DFT results

r2SCAN + transition-state theory run on V_O defect in amorphous In-Zn oxide, In/Zn = 2/1, simulation cell of 168 atoms, sample ID 4 (remark: a learned potential made the glass; not checked against measurements) finished: effective activation energy of defect diffusion, charge state +2, 100 to 400 °C = 1.17 eV, common logarithm of the pre-exponential diffusion constant D₀ in cm² s⁻¹, charge state +2, 100 to 400 °C = -1.0
DD-PBE0 + transition-state theory with r2SCAN prefactors run on hydrogen interstitial defect in amorphous In-Ga-Zn oxide of metal composition In:Ga:Zn = 1:1:2, simulation cell of 162 atoms, sample ID 4 (remark: a learned potential made the glass; the activation energy is too high, to judge by measurements) finished: effective activation energy of defect diffusion, charge state +1, 100 to 400 °C = 1.52 eV, common logarithm of the pre-exponential diffusion constant D₀ in cm² s⁻¹, charge state +1, 100 to 400 °C = -1.3
HSE06 + transition-state theory with r2SCAN prefactors run on hydrogen interstitial defect in amorphous In-Ga-Zn oxide of metal composition In:Ga:Zn = 2:1:3, simulation cell of 162 atoms, sample ID 5 (remark: a learned potential made the glass; the activation energy is too high, to judge by measurements) finished: effective activation energy of defect diffusion, charge state +1, 100 to 400 °C = 1.51 eV, common logarithm of the pre-exponential diffusion constant D₀ in cm² s⁻¹, charge state +1, 100 to 400 °C = -1.0
DD-PBE0 + transition-state theory with r2SCAN prefactors run on O-vacancy defect in a-InGaZnO4 cooled at 270 K ps⁻¹, simulation cell of 168 atoms, sample ID 3 (remark: a learned potential made the glass; not checked against measurements; corrected for the glass's own relaxation) finished: effective activation energy of defect diffusion, charge state +2, 100 to 400 °C = 1.30 eV, common logarithm of the pre-exponential diffusion constant D₀ in cm² s⁻¹, charge state +2, 100 to 400 °C = -1.9
r2SCAN + transition-state theory run on an O vacancy in amorphous In-Zn oxide (In:Zn = 5:1), 174-atom sample no. 7 (remark: a learned potential made the glass; not checked against measurements; the highest saddle's energy is only estimated; corrected for the glass's own relaxation) finished: effective activation energy of defect diffusion, charge state +2, 100 to 400 °C = 0.95 eV, common logarithm of the pre-exponential diffusion constant D₀ in cm² s⁻¹, charge state +2, 100 to 400 °C = -1.4
DD-PBE0 + transition-state theory with r2SCAN prefactors run on V_O defect in amorphous In-Zn oxide, In/Zn = 1/1, simulation cell of 162 atoms, sample ID 7 (remark: a learned potential made the glass; not checked against measurements; corrected for the glass's own relaxation) finished: effective activation energy of defect diffusion, charge state +2, 100 to 400 °C = 1.41 eV, common logarithm of the pre-exponential diffusion constant D₀ in cm² s⁻¹, charge state +2, 100 to 400 °C = -1.3
HSE06 (relaxed in HSE06) + transition-state theory with r2SCAN prefactors run on V_O defect in amorphous In-Zn oxide, In/Zn = 1/2, simulation cell of 156 atoms, sample ID 5 (remark: a learned potential made the glass; not checked against measurements; the highest saddle's energy is only estimated) finished: effective activation energy of defect diffusion, charge state +2, 100 to 400 °C = 1.04 eV, common logarithm of the pre-exponential diffusion constant D₀ in cm² s⁻¹, charge state +2, 100 to 400 °C = -1.5
HSE06 + transition-state theory with r2SCAN prefactors run on V_O in a-In-Ga-Zn-O (In:Ga:Zn = 1:3:2), simulation cell of 168 atoms, sample ID 6 (remark: a learned potential made the glass; not checked against measurements) finished: effective activation energy of defect diffusion, charge state +2, 100 to 400 °C = 1.71 eV, common logarithm of the pre-exponential diffusion constant D₀ in cm² s⁻¹, charge state +2, 100 to 400 °C = -3.0
HISS + transition-state theory with r2SCAN prefactors run on a-Ga-Zn-O (Ga:Zn = 2:1) containing an H_i defect, simulation cell of 168 atoms, sample ID 2 (remark: a learned potential made the glass; the activation energy is too high, to judge by measurements) finished: effective activation energy of defect diffusion, charge state +1, 100 to 400 °C = 1.07 eV, common logarithm of the pre-exponential diffusion constant D₀ in cm² s⁻¹, charge state +1, 100 to 400 °C = -2.2
DD-PBE0 + transition-state theory with r2SCAN prefactors run on a-In-Ga-O (In:Ga = 1:2) containing an H_i defect, simulation cell of 180 atoms, sample ID 3 (remark: a learned potential made the glass; the activation energy is too high, to judge by measurements) finished: effective activation energy of defect diffusion, charge state +1, 100 to 400 °C = 1.18 eV, common logarithm of the pre-exponential diffusion constant D₀ in cm² s⁻¹, charge state +1, 100 to 400 °C = -1.1
r2SCAN + transition-state theory run on an O vacancy in amorphous In-Ga-Zn oxide (In:Ga:Zn = 4:1:1), 174-atom sample no. 7 (remark: a learned potential made the glass; not checked against measurements) finished: effective activation energy of defect diffusion, charge state +2, 100 to 400 °C = 1.41 eV, common logarithm of the pre-exponential diffusion constant D₀ in cm² s⁻¹, charge state +2, 100 to 400 °C = -2.3
DD-PBE0 + transition-state theory with r2SCAN prefactors run on V_O defect in amorphous Ga-Zn oxide, Ga/Zn = 1/2, simulation cell of 156 atoms, sample ID 2 (remark: a learned potential made the glass; not checked against measurements; corrected for the glass's own relaxation) finished: effective activation energy of defect diffusion, charge state +2, 100 to 400 °C = 1.84 eV, common logarithm of the pre-exponential diffusion constant D₀ in cm² s⁻¹, charge state +2, 100 to 400 °C = -2.8